DFT-r2SCAN predicts that La3Pt2Si6 (space group P-4m2) has a net magnetization of 0.00 μ_B/atom.

r²SCAN+D4 predicts that CuNbBr4Cl2 (space group P1) has a net magnetization of 0.00 μ_B/atom.

DFT-r2SCAN predicts that monoclinic silver carbonate has a net magnetization of 0.00 μ_B/atom.

r²SCAN+U predicts that Sr3Cr10O16 (space group P21/m) (remark: the magnetic order is undecided) has a net magnetization of 0.00 μ_B/atom.

r²SCAN+U predicts that Cs8Mn5F24 (space group P4/mmm) has a net magnetization of 0.08 μ_B/atom.

DFT-PBEsol predicts that Li7N2F (space group R3m) has a net magnetization of 0.00 μ_B/atom.

r²SCAN+rVV10 gives NaO2 (space group Immm) (remark: the magnetic order is undecided) a net magnetization of 0.33 μ_B/atom.

HSEsol gives KGeON (space group Pca21) a net magnetization of 0.00 μ_B/atom.

r²SCAN+rVV10 gives Cd2Mn3Fe2S8 (space group Cm) a net magnetization of 0.33 μ_B/atom.

DFT-r2SCAN gives BaRu2Ge2 (space group Fddd) a net magnetization of 0.00 μ_B/atom.

r²SCAN+rVV10 predicts that ordered CoI1.5Cl0.5 (space group P21) has a net magnetization of 0.00 μ_B/atom.

r²SCAN+rVV10 gives Zr5Sb3 (space group P63/mcm) a net magnetization of 0.16 μ_B/atom.

r²SCAN+rVV10 predicts that cesium chromium tribromide (space group P21/c) has a net magnetization of 0.00 μ_B/atom.

DFT-r2SCAN gives CsKNiAs2 (space group Cmcm) a net magnetization of 0.00 μ_B/atom.

r²SCAN+rVV10 gives Cs4Co2Fe2O9 (space group C2) a net magnetization of 0.00 μ_B/atom.

DFT-PBE gives Be5(P2O7)F6 (space group C2) a net magnetization of 0.00 μ_B/atom.